Compound & Symmetry & Case & Method & Remark & Result \\
\hline
CuHoPF & P4/nmm & temperature: 300, doping: 20 & r²SCAN & 4f levels left out & conductivity mass with 10²⁰ electrons per cm³ at 300 K 0.27 mₑ; complexity factor with 10²⁰ electrons per cm³ at 300 K 1.4; conductivity mass with 10²⁰ holes per cm³ at 300 K 0.47 mₑ; complexity factor with 10²⁰ holes per cm³ at 300 K 3.6; peak power factor with holes at 300 K for 10 fs along the best axis 12.8 μW/(cm K²) \\
Tb$_3$PbLiTe$_3$ & Pm$\bar{3}$m & temperature: 300, doping: 20 & r²SCAN with spin-orbit coupling & - & conductivity mass with 10²⁰ electrons per cm³ at 300 K 0.29 mₑ; conductivity mass with 10²⁰ holes per cm³ at 300 K 0.36 mₑ \\
Cu$_3$Na$_2$KP$_2$ & R$\bar{3}$m & temperature: 300, doping: 20 & r²SCAN & - & conductivity mass with 10²⁰ electrons per cm³ at 300 K 0.33 mₑ; complexity factor with 10²⁰ electrons per cm³ at 300 K 7.7; peak power factor with electrons at 300 K for 10 fs along the best axis 26.1 μW/(cm K²); conductivity mass with 10²⁰ holes per cm³ at 300 K 0.61 mₑ; complexity factor with 10²⁰ holes per cm³ at 300 K 2.1; peak power factor with holes at 300 K for 10 fs along the best axis 9.0 μW/(cm K²) \\
Bi$_2$Cd$_2$LiCs & P$\bar{3}$m1 & temperature: 300, doping: 20 & r²SCAN with spin-orbit coupling & - & conductivity mass with 10²⁰ electrons per cm³ at 300 K 0.19 mₑ; conductivity mass with 10²⁰ holes per cm³ at 300 K 0.32 mₑ; peak power factor with holes at 300 K for 10 fs 18.0 μW/(cm K²); peak power factor with holes at 300 K for 10 fs along the best axis 25.0 μW/(cm K²) \\
cubic BiAuCa & - & temperature: 300, doping: 20 & r²SCAN & - & conductivity mass with 10²⁰ electrons per cm³ at 300 K 0.16 mₑ; complexity factor with 10²⁰ electrons per cm³ at 300 K 10.9; conductivity mass with 10²⁰ holes per cm³ at 300 K 0.31 mₑ; complexity factor with 10²⁰ holes per cm³ at 300 K 1.0 \\
GaTbLi$_2$ & Fm$\bar{3}$m & temperature: 300, doping: 20 & r²SCAN & 4f levels left out & conductivity mass with 10²⁰ electrons per cm³ at 300 K 0.28 mₑ; complexity factor with 10²⁰ electrons per cm³ at 300 K 10.4; conductivity mass with 10²⁰ holes per cm³ at 300 K 0.37 mₑ; complexity factor with 10²⁰ holes per cm³ at 300 K 3.3 \\
Mg$_2$BaLi$_2$Si$_2$ & R$\bar{3}$m & temperature: 300, doping: 20 & r²SCAN & - & conductivity mass with 10²⁰ electrons per cm³ at 300 K 0.36 mₑ; complexity factor with 10²⁰ electrons per cm³ at 300 K 4.1; conductivity mass with 10²⁰ holes per cm³ at 300 K 0.46 mₑ; complexity factor with 10²⁰ holes per cm³ at 300 K 2.6; two-signed Seebeck coefficient at 300 K 12 μV/K \\
TbAs & Fm-3m & - & r²SCAN with spin-orbit coupling & - & conductivity mass with 10²⁰ electrons per cm³ at 300 K 0.20 mₑ; conductivity mass with 10²⁰ holes per cm³ at 300 K 0.29 mₑ \\
laitakarite (Bi$_4$Se$_3$) & R$\bar{3}$m & - & r²SCAN & - & conductivity mass with 10²⁰ electrons per cm³ at 300 K 0.15 mₑ; conductivity mass with 10²⁰ holes per cm³ at 300 K 0.26 mₑ; two-signed Seebeck coefficient at 300 K 0 μV/K; complexity factor with 10²⁰ electrons per cm³ at 300 K 11.1; complexity factor with 10²⁰ holes per cm³ at 300 K 0.4 \\
Bi$_2$Zn$_2$LiNa & P$\bar{3}$m1 & temperature: 300, doping: 20 & r²SCAN & - & conductivity mass with 10²⁰ electrons per cm³ at 300 K 0.16 mₑ; complexity factor with 10²⁰ electrons per cm³ at 300 K 11.6; peak power factor with electrons at 300 K for 10 fs along the best axis 26.4 μW/(cm K²); conductivity mass with 10²⁰ holes per cm³ at 300 K 0.21 mₑ; complexity factor with 10²⁰ holes per cm³ at 300 K 15.8; peak power factor with holes at 300 K for 10 fs along the best axis 41.1 μW/(cm K²) \\